1. Mg2CdSb2 in Ibca, temperature: 300, doping: 20: r2SCAN's bands with HSE06's correction to the gap (with spin-orbit coupling) calculated band gap with SOC (negative for band overlap) 0.77 eV
2. InNbN2 in P63/mmc, temperature: 300, doping: 20: r2SCAN's bands with HSE06's correction to the gap (with spin-orbit coupling) calculated band gap with SOC (negative for band overlap) 0.56 eV